Calculated properties

Formula	Symmetry	System	Theory	Remark	Result	lab value
HgSnSe	Cmme	-	r2SCAN-L	-	power reflection coefficient at 589 nm 55.09 %; refractive index n (λ = 589 nm) 4.525; extinction coefficient at 589 nm 3.126; refractive index n (λ = 193 nm) 0.910; extinction coefficient at 193 nm 1.560	-
Cu2Co	Cmcm, orthorhombic	-	DFT-PBEsol	-	V/N 11.1 Å³/atom	-
Ba6S5	C2/m	-	DFT (r2SCAN)	-	calculated electronic band gap 0.00 eV	-
orthorhombic SnTi3	-	-	DFT (r2SCAN)	-	DOS near E_F (about ±0.4 eV) 1.028 states/eV per atom	-
SnInCu6	P-3m1, trigonal	2/2 superlattice	DFT-PBEsol	-	V/N 13.8 Å³/atom	-
Cu3Pt	R-3m, rhombohedral	-	DFT (LDA)	-	DOS near E_F (about ±0.4 eV) 0.346 states/eV per atom	-
Cr2Co	Fd-3m	-	TM	-	DOS near E_F (about ±0.4 eV) 1.086 states/eV per atom	-
GaTi2C	R3m, rhombohedral	-	RPA@r2SCAN	-	E_f -0.77 eV per atom	-
HfVSe4	P-3m1	-	r2SCAN+rVV10	-	magnetic moment 0.18 μ_B/atom	-
Pt2SrGe	R-3m, rhombohedral	-	TPSS	-	DOS near E_F (about ±0.4 eV) 0.434 states/eV per atom	-
V2MoTaC2	Pm, monoclinic	-	OFR2	doubtful: it includes the strain energy of another functional's geometry	E_f -0.50 eV per atom	-
zircon-type gadolinium vanadate	-	-	hybrid DFT (HSE06)	-	m_e* 1.02 mₑ	-
lanthanum fluorosulfide	P4/nmm, tetragonal	-	TPSSh	-	calculated electronic band gap 2.11 eV	optical gap = 3.0 eV (tetragonal, PbFCl type, diffuse reflectance)
orthorhombic gallium(III) selenide	Imm2, orthorhombic	-	B3PW91	-	calculated electronic band gap 1.87 eV	Ga2Se3 (phase not stated): band gap = 1.9 eV
In2CuAg	P-6m2, hexagonal	-	WC	-	DOS near E_F (about ±0.4 eV) 0.334 states/eV per atom	-
AlCoFeMnSc2	P21/m, monoclinic	1/1 superlattice	rMS-RPBEl	doubtful: it includes the strain energy of another functional's geometry	E_f -0.26 eV per atom	-